| Formula | Space group | Case | Theory | Remark | Result |
|---|---|---|---|---|---|
| amorphous oxide of Ga and Zn in the atomic ratio 1:1 | - | Ga atom (bonded to 4 O; 3.55 Å from the defect) at an O vacancy with one H 3.9 Å away (charge -1; as H on metal; the missing O was bonded to 3 Ga; the metals nearest to the vacant site are Ga at 1.3 Å, Ga at 1.5 Å, Zn at 1.8 Å, Zn at 3.2 Å and Zn at 3.3 Å) | LAK on r2SCAN geometries | such values missed their lab check; a learned potential made the glass; metals trap two of the electrons | ⁷¹Ga quadrupolar coupling constant C_Q 16.2 MHz |
| otherwise H-covered Si(110) | - | band of the Ge-Si stretch of SiH3 bonded to Ge (one mode per cell) at the reacting site after the step Si2H6(g) → SiH3* + SiH3* (at two bonded surface atoms (bare Si and bare Ge)), 1.3 nm² cell | PBEsol | not checked against measurements; the product may have lower forms; less sure, as it couples to atoms that were held; rough, from few k-points | in-plane IR intensity per cell (x + y) 0.4 km/mol |
| silver | No. 225 | Ga(Ag)-V(Ag) complex, at the global minimum of its migration energy profile | r2SCAN | the same calculation in PBEsol missed its lab check | algebraically smallest eigenvalue of Pij, the elastic dipole tensor (positive if the crystal expands) -4.9 eV; P2, elastic dipole tensor eigenvalue with P1 ≤ P2 ≤ P3 (positive for expansion) -4.8 eV; elastic dipole tensor, max. principal value (> 0 for expansion) -4.2 eV |
| W solute at the Σ9 (221)[1-10] STGB in bcc Mo | - | substitutional at Mo site, 3.36 solute atoms/nm² | r2SCAN + Landauer transport | this method missed its lab check on pure metals' clean boundaries; the solute hardly binds there; the solute's site lies off the boundary plane; may not be converged | change in specific resistance relative to the clean grain boundary 0 fΩ m²; areal resistance 0.894 fΩ m²; mean electron reflection probability 51.7 %; Landauer conductance per unit area 0.5786 ×10¹⁵ S/m² |
| tin-doped c-BN (F-43m) (Sn on 6.25% of B sites, 5.3×10²¹ Sn atoms per cm³) | - | without spin-orbit coupling, periodic arrangement of neutral dopant atoms, undoped bulk r2SCAN cell dimensions | TASK on r2SCAN geometries | not checked against measurements; the mass is rough, as the band is strongly mixed | band velocity at the Fermi surface normalized to the undoped band's (corrected for the dopant array's band folding) 0.80 |
| bare hexagonal La2O3(0001) | - | surface O atom (bonded to 3 La, and to Mo of the adsorbate; 0.3 Å above the adsorbate-free surface's top heavy atom) beside intact adsorbed MoO2Cl2, coverage 0.83 per nm² | PBEsol ΔSCF on r2SCAN+rVV10 geometries | its lab check passed, but had no case like this; a little less sure, as it converged slowly | BE(O 1s) relative to E_vac of the surface prior to adsorption (single-line experimental calibration) 535.05 eV |
| amorphous 1:1:2 indium-gallium-zinc oxide | - | Ga atom (bonded to 4 O; 2.70 Å from the defect) at an O vacancy (charge +2; the missing O was bonded to 1 In and 2 Ga; nearest metals Ga at 1.8 Å, In at 2.4 Å, Ga at 2.7 Å, Ga at 3.2 Å and In at 3.6 Å) | HSE06 on r2SCAN geometries | such values missed their lab check; a learned potential made the glass | ⁷¹Ga quadrupolar coupling constant C_Q 20.8 MHz |
| SiCl4* → SiCl3* + Cl* on Ru/Si-terminated CsCl-type RuSi(110) with 14.4 Si/nm² preadsorbed | - | supercell area of 0.97 nm² | rev-vdW-DF2 | this method missed its lab check on clean surfaces' barriers; DFT didn't follow the whole path | activation barrier relative to the adsorbed reactant 0.84 eV; saddle-point energy with respect to the gaseous reactant 0.41 eV |
| clean Ir(111) | - | band of the antisymmetric Ir-N stretch of NH2 bonded to two Ir (2 modes per cell) at the reacting site after the step N2H4 → NH2* + NH2* (N2H4 dissociates at its N-N bond), 1.0 nm² surface cell | r2SCAN+rVV10 | not checked against measurements; the product may have lower forms | infrared intensity I⊥ (per cell, field perpendicular to the surface plane) 0.0 km/mol |
| clean Si(001)-(2×1) with a top layer of Sb | - | neutral Pb atom on Si's site, 2.36 nm² supercell | rev-vdW-DF2//r2SCAN+rVV10 | r2SCAN+rVV10 missed its lab check; includes a rearrangement of the surface | third-layer segregation energy under a dimer row, referenced to the ninth layer, negative if favourable 0.14 eV |
| the reaction Al(C2H5)2* → Al(C2H5)* + C2H5* on Al/Ru-terminated RuAl(110) | - | - | optB88-vdW//rev-vdW-DF2 | this method puts whole depositions too far uphill | reaction energy with each species adsorbed separately -0.21 eV |
| the gas-phase dissociation BMe2Ph → BMe2 + Ph | - | - | PBE0-D3(BJ)//ωB97X-D3(BJ) | not checked against measurements | ΔE_diss(0 K) 4.82 eV |
| titanium nitride | No. 225 | open step along [11-2] on the N-terminated (111) surface, (7 11 9) vicinal surface, unreconstructed, single-layer step, terrace 13.4 Å, lowest-energy edge termination in PBEsol at midway chemical potentials, lowest-coordinated atom N with 3 neighbours, N-deficient by 1 per period w.r.t. crystal and terraces, for Ti with coordination 4 within 2.53 Å | PBEsol | - | outward displacement from the bulk position normal to the vicinal surface -0.28 angstrom; mean bond-length relaxation (d − d_bulk)/d_bulk -7.8 %; centre of the occupied d band (εd − EF) -3.68 eV |
| a-InGaZnO4 (cooling rate 3 K/ps) | - | O atom (bonded to 1 In, 1 Ga and 1 Zn; 2.98 Å from the defect) at interstitial H (charge -1; as a hydroxyl; nearest metals Zn at 2.5 Å, In at 2.6 Å, In at 2.7 Å, In at 2.7 Å and In at 2.7 Å) | r2SCAN | not checked against measurements; a learned potential made the glass; metals trap two of the electrons, and in HSE06 such forms are almost never as stable as charge +1; includes a lasting rearrangement of the glass; without the cell's charged background, about 0.2 eV higher per unit of positive charge; with the core hole its sign may differ | O 1s XPS binding energy shift (initial-state approximation) referenced to the mean of all O sites in the defect-free film -0.28 eV; ΔEB(O 1s, initial state) with respect to the same site in the defect-free cell -0.24 eV |
| vapor-phase conversion of Ir(CH2CHCH2)(CO)3 to Ir(N(CH3)2)(CO)3 by ligand exchange with SiH3N(CH3)2 (byproduct SiH3CH2CHCH2) | - | - | ωB97X-D3(BJ) | - | Ir–C bond distance (reacting bond, first reactant) 2.13 angstrom; Mayer bond order (MBO) of the reactive Ir–C bond in the first reactant 1.79; Hirshfeld partial charge on the Ir atom of the first reactant 0.07 e; reacting Si-N bond distance in reactant 2 1.72 angstrom; BO_Mayer(Si–N) of the reacting bond in reactant 2 1.11; Hirshfeld partial charge on the Si atom of the second reactant 0.34 e |
| CH2OH adsorbed on a Ru(10-15) slab already carrying 1.2 chd per nm² | - | 1.69 nm² cell, chd: 1,3-cyclohexadiene | rev-vdW-DF2 | - | q_Bader(ads) -0.25 e; adsorption-induced work function shift Δφ -0.04 eV; ω_max of the adsorbate (harmonic) 3305 cm⁻¹ |